Task: estimate the PBEsol result for ScInSe2 [Amm2].
Answer: D_calc 6.018 g cm⁻³, mean NN distance 2.729 Å, a-axis lattice constant 4.112 Å, cell length b 3.837 Å, cell length c 11.11 Å and average distance from the Sc site to its 9 nearest neighbors 2.974 Å

Task: estimate the PBEsol result for Ru2Al [P-3m1] (remark: not the ground state).
Answer: D_calc 9.390 g cm⁻³, mean NN distance 2.592 Å, a-axis lattice constant 4.245 Å, cell length c 5.193 Å and average distance from the Ru site to its 14 nearest neighbors 2.771 Å

Task: estimate the r2SCAN result for NaRuF6 [R-3].
Answer: D_calc 3.397 g cm⁻³, mean NN distance 1.919 Å, minimum distance from Ru to its nearest neighbors 1.867 Å and d_max from Ru to its first coordination shell 1.867 Å

Q: What does PBEsol give for Ba1 Hf2 O6 Pb1 [Imm2, No. 44]?
A: The D_calc is 9.263 g cm⁻³, the mean NN distance is 2.165 Å, the a-axis lattice constant is 5.854 Å, the cell length b is 8.267 Å, the cell length c is 5.909 Å and the average distance from the Ba site to its 5 nearest neighbors is 2.876 Å.

Q: What does r2SCAN give for BaLu2As2 [I4/mmm]?
A: The D_calc is 7.252 g cm⁻³, the mean NN distance is 2.996 Å, the a-axis lattice constant is 4.567 Å, the cell length c is 13.99 Å and the average distance from the Lu site to its 4 nearest neighbors is 2.814 Å.

Q: What does r2SCAN give for Ag3 Br4 Cs1 [Pm-3m, No. 221]?
A: The D_calc is 5.222 g cm⁻³, the mean NN distance is 3.136 Å, the a-axis lattice constant is 6.273 Å, the average distance between Ag and its 6 nearest neighbours is 3.136 Å and the average distance between Cs and its 6 nearest neighbours is 3.136 Å.

Q: What does HSE06 give for Ca6 Se8 Zr1 [Fm-3m, No. 225] ((001) in-plane biaxial strain of -0.75%)?
A: The D_calc is 3.946 g cm⁻³, the mean NN distance is 2.833 Å, the minimum distance from Ca to its nearest neighbors is 2.927 Å, the d_max from Ca to its first coordination shell is 2.965 Å and the strain along the (001) plane normal is 0.301 %.

Q: What does r2SCAN give for L12-ordered CoPt3 ((001) in-plane biaxial strain of +3%)?
A: The D_calc is 18.01 g cm⁻³, the mean NN distance is 2.732 Å, the minimum distance from Co to its nearest neighbors is 2.732 Å, the d_max from Co to its first coordination shell is 2.819 Å and the strain along the (001) plane normal is -3.429 %.

Task: estimate the r2SCAN result for LaPtNiZn [R3m].
Answer: D_calc 9.726 g cm⁻³, mean NN distance 2.605 Å, a-axis lattice constant 4.301 Å, cell length c 14.65 Å and average distance from the Pt site to its 10 nearest neighbors 2.801 Å

Task: estimate the r2SCAN result for Al1 Ga1 In4 P6 [P3m1, No. 156].
Answer: D_calc 4.291 g cm⁻³, mean NN distance 2.459 Å, a-axis lattice constant 4.061 Å, cell length c 20.10 Å and average P-site bond length (first coordination sphere) 2.493 Å

Q: What does HSE06 give for Au1 Bi3 O6 [P2/m, No. 10]?
A: The D_calc is 9.845 g cm⁻³, the mean NN distance is 2.127 Å, the a-axis lattice constant is 3.997 Å, the cell length b is 5.635 Å, the cell length c is 6.981 Å and the conventional-cell β is 99.27 degrees.

Task: estimate the r2SCAN result for Ag1 Br8 Cu1 Ga2 [C2, No. 5].
Answer: D_calc 4.130 g cm⁻³, mean NN distance 2.387 Å, a-axis lattice constant 8.431 Å, cell length b 10.66 Å, cell length c 8.498 Å and conventional-cell β 90.05 degrees

Task: estimate the r2SCAN result for Ca2CuZn3 [R-3m].
Answer: D_calc 4.967 g cm⁻³, mean NN distance 2.869 Å, a-axis lattice constant 5.420 Å, cell length c 13.40 Å and average distance from the Cu site to its 6 nearest neighbors 2.726 Å

Q: What does r2SCAN give for Be2 Bi1 Pb2 Sb3 [C2, No. 5]?
A: The D_calc is 6.965 g cm⁻³, the mean NN distance is 2.586 Å, the a-axis lattice constant is 13.95 Å, the cell length b is 6.200 Å, the cell length c is 6.194 Å and the conventional-cell β is 116.3 degrees.

Q: What does r2SCAN give for LaPd5Al2 [I4/mmm]?
A: The D_calc is 9.113 g cm⁻³, the mean NN distance is 2.661 Å, the a-axis lattice constant is 4.188 Å, the cell length c is 15.07 Å and the average Pd-site bond length (first coordination sphere) is 2.914 Å.

Task: estimate the PBEsol result for Hf2TaC3 [P-3m1].
Answer: D_calc 13.52 g cm⁻³, mean NN distance 2.260 Å, a-axis lattice constant 3.212 Å, cell length c 7.887 Å and average distance from the Hf site to its 6 nearest neighbors 2.292 Å